Computed values

U2AsN2 (space group #164), neutral U vacancy defect (VU), 30-atom cell / DFT-PBEsol / density of states within about 0.4 eV of the Fermi level: 1.516 states/eV per atom / spin polarisation near the Fermi level: 50.49 % / net spin moment of the cell: 10.96 μB / largest spin moment on one atom: 1.019 μB
BaPt4In (space group #216), neutral He interstitial defect (He_i), 24-atom cell / TASK / density of states within about 0.4 eV of the Fermi level: 0.309 states/eV per atom
PdAuSn4 (space group #123), Cd substituting for Sn (CdSn), 6.25% Cd / DFT-r2SCAN / density of states within about 0.4 eV of the Fermi level: 0.380 states/eV per atom
Sc5Si2Sb (space group #69), Hf substituting for Sc (HfSc) (9-fold site), 1 in 20 / DFT-r2SCAN / density of states within about 0.4 eV of the Fermi level: 1.083 states/eV per atom
Ca7Sn2GeN2 (space group Cmmm) / optB86b-vdW / density of states within about 0.4 eV of the Fermi level: 0.207 states/eV per atom
RhPd3 (space group Pm-3m) / r2SCAN+SOC / density of states within about 0.4 eV of the Fermi level: 1.583 states/eV per atom
CrRh2Sb (space group #139) / DFT-PBEsol / density of states within about 0.4 eV of the Fermi level: 0.614 states/eV per atom / largest spin moment on one atom: 2.968 μB
La7Bi3N2 (space group #139) / HISS / density of states within about 0.4 eV of the Fermi level: 0.602 states/eV per atom
FeCu3O6 (space group Cmmm), F substituting for O (4-fold site), 1 in 18 / DFT-PBEsol (remark: not the ground state) / density of states within about 0.4 eV of the Fermi level: 0.609 states/eV per atom / spin polarisation near the Fermi level: 5.19 % / net spin moment of the cell: 9.47 μB / largest spin moment on one atom: 2.912 μB
La4BiAs2 (space group P21/m), neutral Ne interstitial, 28-atom cell / BEEF-vdW / density of states within about 0.4 eV of the Fermi level: 0.823 states/eV per atom
Nb5C4N (space group #166) / DFT-HSE06 / density of states within about 0.4 eV of the Fermi level: 0.309 states/eV per atom
Ir2RhAl3 (space group P4/mmm), neutral Rh vacancy, 24-atom cell / OFR2 / density of states within about 0.4 eV of the Fermi level: 0.245 states/eV per atom
BaRh2B2 (space group #139), neutral Ba vacancy defect (VBa), 25-atom cell / DFT-PBEsol / density of states within about 0.4 eV of the Fermi level: 0.303 states/eV per atom
Y2IrNi (space group #225), Zr substituting for Y (ZrY), 1 in 16 / DFT-PBEsol / density of states within about 0.4 eV of the Fermi level: 0.561 states/eV per atom
Mo4Co3 (space group #191) / SOGGA / density of states within about 0.4 eV of the Fermi level: 1.101 states/eV per atom
Ca2ScPd3As4 (space group P-4m2), neutral As vacancy (site 2 of 3), 40-atom cell / HISS / density of states within about 0.4 eV of the Fermi level: 0.269 states/eV per atom
K3Na3Nb8P5O35 (space group R32), Cl substituting for O (site 6 of 7), 1 in 35 / DFT-HSE06 (remark: doubtful: the average over energy may be far from the value at the Fermi level itself, and can even change the other way) / density of states within about 0.4 eV of the Fermi level: 0.117 states/eV per atom
NbIr3 (space group Pm-3m), Rh substituting for Ir, 1 in 24 / DFT-r2SCAN / density of states within about 0.4 eV of the Fermi level: 0.399 states/eV per atom
Ni4CuIn (space group #216), neutral H interstitial defect (H_i), 24-atom cell / DFT-PBEsol (remark: not the ground state; doubtful) / density of states within about 0.4 eV of the Fermi level: 0.946 states/eV per atom
PtZn3 (space group #221), neutral Zn antisite on the Pt site (ZnPt), 32-atom cell / DFT-HSE06 / density of states within about 0.4 eV of the Fermi level: 0.251 states/eV per atom
IrCoPbO6 (space group #149), neutral Cu interstitial defect (Cu_i), 27-atom cell / DFT-PBEsol / density of states within about 0.4 eV of the Fermi level: 0.644 states/eV per atom / spin polarisation near the Fermi level: -5.12 % / net spin moment of the cell: 1.79 μB / largest spin moment on one atom: 0.295 μB
MoNi7 (space group Fm-3m) / r2SCAN+rVV10 / density of states within about 0.4 eV of the Fermi level: 1.145 states/eV per atom / spin polarisation near the Fermi level: -30.37 % / largest spin moment on one atom: 0.925 μB
Ba6Os2N6O (space group R-3), neutral Li interstitial, 30-atom cell / DFT-r2SCAN / density of states within about 0.4 eV of the Fermi level: 0.263 states/eV per atom / spin polarisation near the Fermi level: 31.12 % / net spin moment of the cell: 3 μB / largest spin moment on one atom: 0.603 μB
SrMg4La (space group #216), neutral Mg interstitial (Mg_i), 24-atom cell / DFT-PBEsol / density of states within about 0.4 eV of the Fermi level: 0.809 states/eV per atom
rock-salt titanium carbide / DFT-r2SCAN / density of states within about 0.4 eV of the Fermi level: 0.136 states/eV per atom
TaZn2 (space group #194), Li substituting for Zn (LiZn) (6-fold site), 1 in 24 / DFT-PBEsol / density of states within about 0.4 eV of the Fermi level: 0.678 states/eV per atom
Mn9SiGe2 (space group P-3m1) / SOGGA11 / density of states within about 0.4 eV of the Fermi level: 1.425 states/eV per atom / spin polarisation near the Fermi level: 41.46 % / largest spin moment on one atom: 1.713 μB / energy of mixing from Mn3Ge and Mn3Si in the Pm-3m structure: 2.595 meV/atom
VHf4TaC6 (space group #1) / DFT-PBEsol / density of states within about 0.4 eV of the Fermi level: 0.317 states/eV per atom
Chevrel-phase YMo6S8 / DFT-r2SCAN / density of states within about 0.4 eV of the Fermi level: 0.361 states/eV per atom
HfNiAl (space group #189), Au substituting for Ni (AuNi) (6-fold site), 1 in 9 / MGGAC / density of states within about 0.4 eV of the Fermi level: 0.386 states/eV per atom
ScZr5Zn4 (space group #123), Hg substituting for Zn (HgZn) (site 1 of 2), 1 in 16 / r2SCAN+D3(BJ) / density of states within about 0.4 eV of the Fermi level: 0.738 states/eV per atom
Sc5Si2As (space group Fmmm), neutral Sc vacancy (14-fold site), 32-atom cell / DFT-PBEsol (remark: doubtful: it relaxed to a cell whose proportions differ from the given one's by over 8%) / density of states within about 0.4 eV of the Fermi level: 1.064 states/eV per atom